Simulation summary

tetragonal BiOBr [P4/nmm] by DFT-LDA -> shear modulus 29 GPa, Young's modulus 71 GPa